Computed values

- trigonal TaVSn₂S₆TeSe in P3m1, +2.4% biaxial strain in the (0001) plane, other dimensions held: vdW-DF-cx density of electronic states g(E) within roughly 0.4 eV on either side of the Fermi level 0.430 states/eV per atom, spin polarisation near the Fermi level 38.93 %, largest local magnetic moment (spin contribution) 1.409 μB
- orthorhombic Pb₅Ge₂Si₅ in Pmm2: PBE density of electronic states g(E) within roughly 0.4 eV on either side of the Fermi level 0.178 states/eV per atom
- monoclinic NbMoPt₄Si₆ in Pm, -1% uniaxial strain along [010]: PBE density of electronic states g(E) within roughly 0.4 eV on either side of the Fermi level 0.234 states/eV per atom, strain energy 0.912 meV/atom, σ (uniaxial, tension positive) -1.931 GPa
- hexagonal NbMo₃S₈ in P-6m2, +3% biaxial strain in the (0001) plane, other dimensions held: GFN1-xTB (tight binding) (remark: doubtful: it relaxed to a cell whose proportions differ from the given one's by over 8%) density of electronic states g(E) within roughly 0.4 eV on either side of the Fermi level 0.253 states/eV per atom, strain energy 17.09 meV/atom, mean in-plane stress σ∥ (positive = tensile) 4.882 GPa
- MnFeCoNi9 in Amm2: WC density of electronic states g(E) within roughly 0.4 eV on either side of the Fermi level 1.043 states/eV per atom, spin polarisation near the Fermi level -51.63 %, largest local magnetic moment (spin contribution) 3.144 μB
- rhombohedral ZrTi₄Nb₃N₈ in R3m, at 20 GPa: PBEsol density of electronic states g(E) within roughly 0.4 eV on either side of the Fermi level 0.374 states/eV per atom
- Fe7Co4Ni3 in P4/mmm, -2.25% uniaxial strain along [001]: PBE density of electronic states g(E) within roughly 0.4 eV on either side of the Fermi level 1.016 states/eV per atom, spin polarisation near the Fermi level -66.66 %, largest local magnetic moment (spin contribution) 2.709 μB
- monoclinic MoVSn₂Se₈ in Pm, +1.6% biaxial strain in the (001) plane, other dimensions held: LDA density of electronic states g(E) within roughly 0.4 eV on either side of the Fermi level 0.454 states/eV per atom